Zn2InAl3O8 [Cm], -1% uniaxial strain along [100] | MACE-MPA-0 (machine-learned potential) | volume 11 Å³/atom
Ga₂S₂Se [Imm2], (100)-plane biaxial strain: +1.2% | DFT (PBE) | volume 25 Å³/atom
HfZrSnS6 [P3m1], -1% biaxial strain in the (0001) plane | PBE+D3(BJ) | volume 22 Å³/atom
ordered Sn₀.₈₇₅Si₀.₁₂₅ [P3m1], (101̄0)-plane biaxial strain: -0.75% | DFT (PBEsol) | volume 33 Å³/atom